Simulation summary

1. ordered TiCoSi0.5Ge0.5 (space group #6), Pm order with 42% unlike pairs: PBEsol electronic DOS in a window of about ±0.4 eV centered on the Fermi energy 0.768 states/eV per atom, energy measured from that of the Pmc21 ordering with an unlike-pair fraction of 25% 0.151 meV/atom